Calculated properties

(001)-oriented SrRuO3/P4mm-BaTiO3/SrRuO3 heterostructure with RuO2-terminated electrodes under short-circuit boundary conditions, 17 cation layers, BaO-terminated, -1% biaxial strain, cubic perovskite SrRuO3 strained to match the film, abrupt interfaces, single domain by RPBE on r²SCAN+rVV10 geometries (remark: the same calculation in r2SCAN+rVV10 missed its lab check; sensitive to spin; a band edge is near the Fermi level in r2SCAN+rVV10, so carriers may spill into the film; includes any change in the interface's bonding) -> change in electron barrier height on polarisation reversal (pointing away from the electrode minus towards it) 0.91 eV
gas-phase reaction Al(C2H5)2F → Al(C2H5)(CH2)F + CH3 by a collision-limit estimate on ωB97M(2)//PBE0-D3(BJ) with Lindemann falloff (remark: not checked against measurements) -> log10 of the upper-bound rate coefficient in s⁻¹ (300 °C, 100 Pa N2 buffer gas) -13.0
(CH3)2NNH2/Ni(111) adsorption system by optB88-vdW//rev-vdW-DF2 (remark: the same calculation in rev-vdW-DF2 missed its lab check) -> adsorption energy ΔE_ads (exothermic negative) -1.47 eV, reaction energy to form it from the gases CH4, NH3 and H2 1.91 eV
the gas-phase dissociative electron attachment e⁻ + XeF3 → XeF2 + F⁻ by ωB97M-V//ωB97X-D3(BJ) (remark: not checked against measurements) -> 0 K thermochemical limit for the reaction -3.15 eV
amorphous InGaZnO4 (cooled at 3 K/ps), O atom (bonded to 2 In and 2 Zn; 2.51 Å from the defect) at an O vacancy (charge 0; the missing O was bonded to 2 In and 1 Zn; nearest metals In at 1.8 Å, In at 1.9 Å, Zn at 2.0 Å, Ga at 3.0 Å and Zn at 3.4 Å) by r²SCAN (remark: not checked against measurements; a learned potential made the glass; with the core hole its sign may differ) -> initial-state ΔBE(O 1s) vs. the O mean in the defect-free film -0.06 eV, O 1s binding energy shift in the initial-state approximation, relative to the same atom without the defect 0.25 eV
CoOCp adsorbed on Co(0001) by r²SCAN+rVV10//rev-vdW-DF2 (remark: the same calculation in rev-vdW-DF2 missed its lab check) -> E_f (vs. Co(s), CH4(g), H2O(g), H2(g)) 5.39 eV
iridium oxide (space group P4_2/mnm, tetragonal), bound H–vacancy pair, with the vacancy on the O site,, H adjacent to 3 Ir and 1 O by PBEsol on rescaled r²SCAN geometries (remark: not checked against measurements) -> binding energy of interstitial hydrogen to the vacancy excluding ZPE (positive for attraction) 0.79 eV, Eb(H–vacancy) for interstitial H (positive = bound, incl. r²SCAN ZPE) 0.94 eV
hydroxylated wurtzite ZnO(0001), with 5.6 bridging OH per nm², reaction O-H* + SiH2Cl2 → O-SiH2Cl* + HCl (first ligand exchange), 1.08 nm² cell by r²SCAN+rVV10 (remark: this method missed its lab check on barriers; other bonds change too; the polar slab has an unscreened field; the products lie above the transition state; the saddle covers only part of the step) -> max(Ej − Ei) over all states i and later states j of the reaction path, including the desorbed state 1.73 eV
Al-doped, O-deficient Pca2_1 HfO2 with Al on 6.25% of cation sites and O vacancies on 1.56% (charge-compensating) plus 1.56% (uncompensated) of the O sites, zero stress, single Hf30Al2O62 SQS, homogeneous polarization switching via Pbcm, O ions crossing the cation planes by HSE06 on r²SCAN+rVV10 geometries (remark: not checked against measurements) -> barrier height for polarization switching 185.5 meV per formula unit
gaseous IrMeF, name: fluoro(methyl)iridium by ωB97M-V//ωB97X-D3(BJ) (remark: not checked against measurements; unsure, as CCSD(T) disagrees; includes a large, rough spin-orbit shift; a ground state's spin is unsure) -> adiabatic electron affinity EA_ad (anion undergoes rearrangement) 2.06 eV
EtI adsorbed on hydroxylated anatase TiO2(001), with 4.7 terminal OH per nm², 0.78 intact molecules per nm² by r²SCAN+rVV10 (remark: the real surface's reconstruction is left out) -> Bader net charge on the adsorbed molecule or its fragments 0.07 e, ΔE_vac on adsorption -0.30 eV
amorphous SiO2 with 4.1 OH per nm², reaction O-[C3H9Si]* + Ru(acac)3 → O-Ru(acac)2* + [C3H9Si]acac (Ru(acac)3 = tris(acetylacetonato)ruthenium) at a full inhibitor layer of (dimethylamino)trimethylsilane (bound by SiMe3(NMe2) + H* → SiC3H9* + C2H7N; 2.8 per nm²), 1.45 nm² cell, gas at 10 Pa by transition-state theory on rev-vdW-DF2//r²SCAN+rVV10 (remark: not checked against measurements; crowded by its periodic images; from a constrained structure, not a true saddle; one patch of a glass that a learned potential made; the slab has a lower form; with estimated vibrations) -> log10 k_fwd (k_fwd in s⁻¹, adsorbed reactant) at 250 °C -31.7
the reaction CH3NCH2* → CH2NCH2* + H* on Si-terminated tetragonal MoSi2(112) by r²SCAN+rVV10//rev-vdW-DF2 (remark: not checked against measurements) -> reaction energy at infinite separation of the adsorbed species -0.51 eV
Si (001) (2×1 phase, H-capped elsewhere), band of the Si-H stretch of SiH2 bonded to two Si (the lower in wavenumber of 2 such; one mode per cell) at the reacting site before the step Cl* + H* → HCl(g) (with one atom from each of two neighbouring top atoms that aren't dimerised (SiH-Cl and SiH-H); each site atom also has an outer H), in-plane cell area of 2.4 nm² by PBEsol -> band position (harmonic approximation) 2084 cm⁻¹
oxygen vacancy with incorporated hydrogen near the interface of amorphous SiO2 on amorphous InGaZnO4, model 2, 0.5 Å from interface 2 on the amorphous InGaZnO4 side by r²SCAN (remark: one site in one model; the defect moves or rebonds away from this site; a lower structure may be missing; not checked against measurements) -> binding energy (positive if bound) relative to interstitial H 5.0 Å into the amorphous SiO2, Fermi level at the CBM of amorphous InGaZnO4 0.13 eV
t-hafnium oxide, Br atom occupying an O lattice site (Br_O) by DD-RSH-CAM (remark: this charge state isn't settled) -> nearest-neighbour Br–O distance, charge state +3 1.80 angstrom, displacement of Br from the lattice site in charge state +3 0.33 angstrom, nearest-neighbour Br–Hf distance, charge state +1 2.52 angstrom, displacement of Br from the lattice site in charge state +1 0.43 angstrom, nearest-neighbour Br–Hf distance, charge state -1 2.54 angstrom, displacement of Br from the lattice site in charge state -1 0.41 angstrom